Simulation summary

DFT (LDA) predicts that orthorhombic TiNbCo5Ni intermetallic (Pmm2, no. 25) (on the lattice of TiNbCo5Al) has a net spin moment of 0.02 μB per atom. DFT-r2SCAN predicts that monoclinic hafnium molybdenum titanium oxide HfMo2TiO8 (P2/m, no. 10) has a net spin moment of 0.33 μB per atom. DFT-PBEsol gives CrSnS2 (R-3m) (spins 120° spiral) a net spin moment of 0.00 μB per atom. DFT-HSE06 predicts that monoclinic MnAu6Ag2 intermetallic (C2/m, no. 12) (+2.4% biaxial strain in the (100) plane) has a net spin moment of 0.52 μB per atom. LC-ωPBE predicts that MnAl2TiO6 (R3) (-1% biaxial strain in the (0001) plane) (remark: not the ground state) has a net spin moment of 0.50 μB per atom. TASK gives orthorhombic barium strontium ruthenium oxide BaSrRu2O6 (Imm2, no. 44) a net spin moment of 0.44 μB per atom. BEEF-vdW gives tetragonal LaMnSiN (P4/nmm, no. 129) (-3.6% uniaxial strain along [001]) a net spin moment of 0.32 μB per atom. DFT-PBEsol gives rhombohedral lanthanum iron cobalt oxide La2FeCoO6 (R-3, no. 148) (-2.25% uniaxial strain along [0001], other dimensions held) a net spin moment of 0.50 μB per atom. DFT-PBEsol predicts that cubic thallium copper fluoride TlCuF3 (Pm-3m, no. 221) has a net spin moment of 0.04 μB per atom. TM predicts that hexagonal manganese selenide MnSe (P63/mmc, no. 194) (remark: not the ground state) has a net spin moment of 2.19 μB per atom. MVS predicts that cubic Mn2CuIn intermetallic (F-43m, no. 216) has a net spin moment of 0.04 μB per atom. DD-RSH-CAM gives C4H12Cl2CoN20 (P4nc) a net spin moment of 0.03 μB per atom. DFT-r2SCAN gives orthorhombic barium gadolinium germanide BaGdGe2 (Cmcm, no. 63) a net spin moment of 1.99 μB per atom. SOGGA gives tetragonal Mn2FeAl3 intermetallic (P4/mmm, no. 123) (-2% biaxial strain in the (001) plane) a net spin moment of 0.00 μB per atom. DFT-PBEsol gives tetragonal FePt6Ni intermetallic (P4/mmm, no. 123) (+4.5% biaxial strain in the (001) plane) a net spin moment of 0.15 μB per atom. HSEsol gives trigonal manganese gallium selenide Mn2Ga2Se5 (P-3m1, no. 164) (remark: not the ground state) a net spin moment of 1.11 μB per atom.